Computed values

## breaking of the Si-C bond in a cluster model of SiC or SiCO, SiF3-CH2SiH3, by H2O in the aqueous phase, associative mechanism, in pure water, 3 extra water molecules treated explicitly
DLPNO-CCSD(T)/CBS//B3LYP-D4 plus ωB97M-V/SMD solvation results
remark: this method missed its lab check; the change with temperature is unreliable
log10 of the Eyring rate constant per bond (s⁻¹) in pure water at 80 °C: -12.9
log10 of the Eyring rate constant per bond (s⁻¹) in pure water at 160 °C: -9.7

## alpha-quartz silicon(IV) oxide in P3_221, no. 154, missing Si atom, spin-polarized, total moment 0 μB at charge state 0 and 1 μB at charge state -1, not the lowest-energy structure but a metastable one at charge state 0
DFT (r2SCAN) results
remark: may be a broken-symmetry spin state; one charge is never the lowest (negative U)
ΔQ in the one-dimensional configuration coordinate diagram (0/-1): 6.19 amu^½ Å
maximum atomic displacement between charge states 0 and -1: 0.49 angstrom

## sigma-5 (310)[001] symmetric tilt grain boundary in fcc Rh with Ag impurity, 0.91 nm² per solute atom
DFT-PBEsol results
remark: the same calculation in r2SCAN missed its lab check
E_seg at the most favorable segregation site, relative to a substitutional site in bulk Rh (negative if bound): -0.72 eV

## Mo(110) with adsorbed P2
RPBE//rev-vdW-DF2 results
remark: the same calculation in rev-vdW-DF2 missed its lab check; some starts fell apart, so it may be short-lived
ΔEf [PH3(g)/H2(g) reference]: -2.73 eV

## gaseous Se(CF3)Cl, name: chloro(trifluoromethyl)selenium
ωB97M-V//ωB97X-D3(BJ) results
change in cation energy upon geometry optimization from the neutral structure: -0.24 eV
negative-ion energy change on relaxing from the neutral's geometry: -1.45 eV

## near-surface diffusion of atomic H into the Cu(111) slab, 5 H adatoms per cell (9.9 per nm²), the least tightly bound one going from its lowest-energy adsorbed state to its lowest-energy absorbed state up to 2.15 Å deep, the rest staying on the surface
BEEF-vdW on rescaled rev-vdW-DF2 geometries results
remark: not checked against measurements; the saddle leads to a state with another adatom moved
overall activation barrier Ea (not ZPE-corrected): 0.73 eV

## the reaction AlCl4* → AlCl3* + Cl* on Al/Rh-terminated RhAl(110)
rev-vdW-DF2 results
length of the breaking Al-Cl bond in the transition state: 2.31 angstrom
abs(ν_imag) at the TS, rigid slab: 86 cm-1
Bader charge on the adsorbate in the transition state (net): -0.67 e
ZPE correction to the forward barrier: -0.02 eV

## gallium mononitride, Ge substituting for Ga complexed with a missing N atom, lowest-energy configuration for each charge state
hybrid DFT (HSE06) results
remark: the pair may not be bound; its two charges lie on unlike sites or axes; not checked against measurements
(+1/+2) charge transition level above the VBM: 2.20 eV
pressure coefficient of ε(+2/+1) − EV: -13 meV/GPa
pressure coefficient of the depth of the (+2/+1) charge transition level below the conduction band edge: 51 meV/GPa

## cubic nickel monoaluminide in Pm-3m, no. 221, free-standing (111) nanofilm (thickness 1.07 nm), 13 atomic planes, Al termination on each side, ordered Cl adsorption on the top surface at 7.1 atoms nm⁻²
DFT (r2SCAN) results
DOS at EF per conductor atom: 0.415 states/(eV atom)

## a-HfO2 with an areal fluorine density of 6.7×10¹⁴ cm⁻², reaction Hf(hfac)2* + 2 F* → Hf vacancy + HfF2(hfac)2(g) at a top Hf atom (originally bonded to 5 F and 1 O), 1.19 nm² slab cell
r2SCAN+rVV10 results
remark: not checked against measurements; crowded by its periodic images; one patch of a glass that a learned potential made; the surface is metastable, as it has a lower form
energy to desorb the etch product: 4.55 eV

## product adduct in the gas-phase ligand-exchange reaction of InF3 with Zn(C2H5)2 to give In(C2H5)F2 and Zn(C2H5)F, singlet state
r2SCAN-D4//ωB97X-D3(BJ) results
remark: not checked against measurements
enthalpy relative to the separated reactants at 298 K: -253.3 kJ mol⁻¹

## gas-phase dissociative electron attachment e⁻ + WO2Et2 → W(O)Et2⁻ (rearranged) + O
PBE0-D3(BJ)//ωB97X-D3(BJ) results
remark: not checked against measurements
thermodynamic energy threshold E_thr at 0 K: 5.35 eV

## a single W adatom on W(110) with Zn in a quarter of its top layer
r2SCAN+rVV10 results
remark: the added element's arrangement is assumed
d_min(adatom–W) at the saddle point of the lowest-energy hopping path: 2.33 angstrom
hTS of the easiest hop (zero at the clean surface's outermost atom): 1.53 angstrom
Bader charge at the transition state of the lowest-barrier hop: -0.09 e
adatom local spin magnetic moment, magnitude, by Hirshfeld analysis at the saddle of the minimum-barrier hop: 0.54 Bohr magnetons

## reaction CoHCl* + H* → CoCl* + H2* on the Co(0001) surface
r2SCAN+rVV10//rev-vdW-DF2 results
remark: the same calculation in rev-vdW-DF2 missed its lab check; only an estimate, as no saddle converged
Ea relative to separately adsorbed reactants: 1.02 eV

## hydroxylated (-111) surface of monoclinic ZrO2 with 4.5 bridging OH groups per nm², surface Zr atom (bonded to 6 O, and to N of the adsorbate; 1.5 Å below the adsorbate-free surface's top heavy atom) beside intact adsorbed SiMe3(NMe2), θ = 0.75 nm⁻²
PBEsol ΔSCF on r2SCAN+rVV10 geometries results
remark: its lab check passed, but had no case like this; a bond of the surface opens; less sure for a transition metal in a compound
Zr 3d5/2 core-level shift with respect to the substrate line: -0.09 eV

## β-Si3N4(0001) with 6.0 OH/nm² and 6.0 NH/nm², reaction O-H* + MoO2Br2 → O-MoO2Br* + HBr, lateral cell area 1.50 nm², under 10 Pa of gas
transition-state theory on r2SCAN+rVV10 results
remark: this method missed its lab check on sticking probabilities; the slab has a lower form
log₁₀ of the net reaction rate per surface site (s⁻¹) at 150 °C, side reactions ignored: -2.0
log₁₀ of the net reaction rate per surface site (s⁻¹) at 250 °C, side reactions ignored: -1.7
log₁₀ of the net reaction rate per surface site (s⁻¹) at 350 °C, side reactions ignored: -1.5
log₁₀ of the net reaction rate per surface site (s⁻¹) at 450 °C, side reactions ignored: -1.3

## the gas-phase ligand exchange Al(C2H5)3 + Si2H6 → AlH(C2H5)2 + CH3CH2SiH2SiH3
transition-state theory with Eckart tunneling on ωB97M-V//ωB97X-D3(BJ) results
remark: not checked against measurements
log10 of the per-collision reaction probability at 100 °C in the high-pressure limit: -18.0
log10 of the per-collision reaction probability at 200 °C in the high-pressure limit: -15.5
log10 of the per-collision reaction probability at 300 °C in the high-pressure limit: -13.8
log10 of the per-collision reaction probability at 400 °C in the high-pressure limit: -12.6

## hexagonal carborundum in P6_3mc, no. 186, 4H, uniaxial tensile stress along [2-1-10]
DFT (r2SCAN) results
initial modulus of elasticity: 503 GPa

## o-HfO2:Ce (Pca2₁, 6.25% of cations) with the dopants filling successive neighbouring cation planes stacked along [010], no external stress, supercell composition Hf30Ce2O64
hybrid DFT (HSE06) results
remark: not checked against measurements
polycrystalline bulk modulus in the Hill approximation: 217 GPa
shear modulus (Voigt–Reuss–Hill average): 114 GPa

## amorphous In-Ga-Zn-O (In:Ga:Zn = 3:1:1), In atom (neighbours O at 2.07, 2.08, 2.13, 2.15 and 2.15 Å; nearest metal In at 3.16 Å), sample 4, generated by quenching, no defect introduced
r2SCAN ΔSCF results
remark: not checked against measurements; a learned potential made the glass
In 3d core-level shift (CLS) from the mean In binding energy in the pristine film: 0.37 eV

## bare Ru(0001) slab, C atom (in C2H6N; bonded to 3 H and N; one of 4 alike) of the adsorbed product of the step Ti(NMe2)3* → Ti(NMe2)2* + NMe2* (earlier: Ti(NMe2)4 dissociates at its bond to NMe2), θ = 0.99 nm⁻²
r2SCAN on r2SCAN+rVV10 geometries results
remark: the product may have lower forms
Q_Bader of C (ground state): 0.37 e
final-state Bader charge of C, including the core-hole charge: -0.77 e
extra electrons in the adsorbate's Bader volumes with the core hole relative to the ground state (overestimate of charge transfer): 0.64
peak-to-peak variation of the initial-state carbon 1s shift among like atoms: 0.22 eV

## isolated neutral Br–Zr diatomic system, projectile: Zr, target: Br at rest, energy: lab frame, scattering: classical, potential: repulsive part, state: lowest found
scalar-relativistic r2SCAN results
remark: not checked against measurements
Sn at 214 eV: 516 eV Å²
Sn at 643 eV: 945 eV Å²
Sn at 2142 eV: 1640 eV Å²
Sn at 6425 eV: 2610 eV Å²

## a-InGaZnO4 (cooling rate 270 K/ps), In atom (with a share of the trapped electrons; neighbours O at 2.12, 2.14 and 2.18 Å; nearest metal In at 2.90 Å; 3.11 Å from the defect) at interstitial H (charge -1; as a hydroxyl; nearest metals Ga at 2.5 Å, Ga at 2.6 Å, Zn at 2.6 Å, In at 2.7 Å and Ga at 2.8 Å)
HSE06 ΔSCF on r2SCAN geometries results
remark: not checked against measurements; a learned potential made the glass; it may ionize in a larger cell; metals trap two of the electrons, and in HSE06 such forms are almost never as stable as charge +1; includes a lasting rearrangement of the glass; without the cell's charged background, about 0.2 eV higher per unit of positive charge
In 3d core-level shift (CLS) from the mean In binding energy in the pristine film: -0.63 eV

## O at the Σ3(111)[1-10] coherent twin boundary in fcc Al, interstitial solute, 7.24×10¹⁴ atoms/cm²
PBEsol + Landauer transport results
remark: the same calculation in r2SCAN missed its lab check on pure metals' clean boundaries; the solute hardly binds there; the solute's site lies off the boundary plane; may not be converged
solute-induced increase in specific grain boundary resistance: 0.63 fΩ m²
AR: 0.762 fΩ m²
mean electron reflection probability: 52.8 %
conductance per area from the Landauer formula: 0.6936 ×10¹⁵ S/m²